compound & case & theory & remark & shortest adsorbate–surface O–W distance [Å] & max. O-W bond length (adsorbate-substrate) [Å] & height h above the top non-H atom of the adsorbate-free slab [Å] \\
\hline
W(110) (clean surface) & O atom (bonded to 3 W of the surface) of reacted CO2 (split into CO (on W) and O (on W)), areal coverage of 0.88 per square nanometer & r²SCAN+rVV10 & other products may be lower & 2.04 & 2.06 & 1.2 \\